{"formula": "Cu2GeSe2Te2Zn", "sg": "P1", "xc": "LDA", "remark": "doubtful: it includes the strain energy of another functional's geometry", "enthalpy of mixing ΔH_mix from the I-4 end members Cu2ZnGeTe4 and Cu2ZnGeSe4 [meV atom⁻¹]": 11.77}